Calculated properties

[r2SCAN meta-GGA] YZrCu4 [P4/mmm]: magnetic moment = 0.0 μB/atom
[r2SCAN meta-GGA] Zr8Fe2Pd [C2/m]: magnetic moment = 0.0 μB/atom
[r2SCAN meta-GGA] BaMg2PdAl [P4/mmm]: magnetic moment = 0.2 μB/atom
[r2SCAN meta-GGA] Li2MgIrO4 [P2/m]: magnetic moment = 0.1 μB/atom
[r2SCAN meta-GGA] Ni3Se8 [R-3]: magnetic moment = 0.1 μB/atom
[r2SCAN meta-GGA] MnPd4Zn [C2/m]: magnetic moment = 0.0 μB/atom
[r²SCAN+U] GeVO4 [I41md]: magnetic moment = 0.0 μB/atom
[r2SCAN meta-GGA] MnScInS3 [Pnma]: magnetic moment = 0.0 μB/atom
[r²SCAN+U] Sr2Ca2MnFe3O12 [Pm]: magnetic moment = 0.8 μB/atom
[r2SCAN meta-GGA] MgCo2NiC [P4/mmm]: magnetic moment = 0.0 μB/atom
[r²SCAN+U] Bi2MnCrO6 [P1]: magnetic moment = 0.7 μB/atom
[r²SCAN+U] KCoB4O6F3 [P21/c]: magnetic moment = 0.2 μB/atom